At the r2SCAN level, YZr<sub>2</sub>N<sub>3</sub> (P-3m1) shows a shear modulus G of 158 GPa and a Young's modulus of 385 GPa.
At the r2SCAN level, Sc<sub>8</sub>Te (I4/mmm) shows a shear modulus G of 24 GPa and a Young's modulus of 63 GPa.
At the r2SCAN level, CuZn<sub>4</sub>Sn<sub>3</sub>P<sub>16</sub>O<sub>48</sub> (P1) shows a shear modulus G of 20 GPa and a Young's modulus of 50 GPa.
At the r²SCAN+rVV10 level, RbIn (R-3m) shows a shear modulus G of 4 GPa and a Young's modulus of 9 GPa.
At the r²SCAN+rVV10 level, Y<sub>3</sub>HfSb<sub>5</sub> (P6<sub>3</sub>/mcm) shows a shear modulus G of 36 GPa and a Young's modulus of 93 GPa.
At the r2SCAN level, Hf<sub>3</sub>Co<sub>2</sub>Si<sub>3</sub> (Cmcm) shows a shear modulus G of 112 GPa and a Young's modulus of 278 GPa.
At the r2SCAN level, BaPt<sub>2</sub>In<sub>3</sub> (P6/mmm) shows a shear modulus G of 26 GPa and a Young's modulus of 69 GPa.
According to r2SCAN, Y3Tl (P63/mmc) has a shear modulus G of 27 GPa and a Young's modulus of 69 GPa.
According to r2SCAN, BiInO<sub>4</sub> (Cmmm) has a shear modulus G of 65 GPa and a Young's modulus of 172 GPa.
At the r2SCAN level, Ba<sub>4</sub>Pd<sub>3</sub> (I-43d) shows a shear modulus G of 11 GPa and a Young's modulus of 30 GPa.
According to r2SCAN, Cu<sub>5</sub>Au<sub>3</sub> (Cmmm) has a shear modulus G of 41 GPa and a Young's modulus of 112 GPa.
According to r2SCAN, Mg<sub>14</sub>CdZnO<sub>16</sub> (P4/mmm) has a shear modulus G of 119 GPa and a Young's modulus of 289 GPa.
At the r2SCAN level, BaZnIn (C2/m) shows a shear modulus G of 13 GPa and a Young's modulus of 32 GPa.
According to r2SCAN, Sr<sub>2</sub>Cu<sub>6</sub>P<sub>5</sub> (I4/mmm) has a shear modulus G of 57 GPa and a Young's modulus of 143 GPa.
At the r2SCAN level, HfMoAl<sub>6</sub> (P4/mmm) shows a shear modulus G of 98 GPa and a Young's modulus of 236 GPa.
At the r²SCAN+rVV10 level, Ag<sub>8</sub>In<sub>7</sub>TcTe<sub>8</sub>Se<sub>8</sub> (C2) shows a shear modulus G of 13 GPa and a Young's modulus of 35 GPa.
According to r²SCAN+rVV10, AgMg<sub>2</sub>GaSe<sub>4</sub> (I-42m) has a shear modulus G of 17 GPa and a Young's modulus of 46 GPa.
At the r2SCAN level, Ti<sub>3</sub>CO (C2/c) shows a shear modulus G of 101 GPa and a Young's modulus of 257 GPa.
According to r2SCAN, PrThN<sub>2</sub> (P4/mmm) has a shear modulus G of 95 GPa and a Young's modulus of 239 GPa.
According to r²SCAN+rVV10, TbB (R-3m) has a shear modulus G of 38 GPa and a Young's modulus of 99 GPa.
At the r2SCAN level, LaAl<sub>3</sub> (Pm-3m) shows a shear modulus G of 52 GPa and a Young's modulus of 124 GPa.
According to r2SCAN, HoTaN2 (Pnma) has a shear modulus G of 159 GPa and a Young's modulus of 390 GPa.
At the r2SCAN level, HfZr<sub>2</sub>C<sub>2</sub> (C2/c) shows a shear modulus G of 117 GPa and a Young's modulus of 285 GPa.
According to r2SCAN, CoO2 (I4/m) has a shear modulus G of 53 GPa and a Young's modulus of 144 GPa.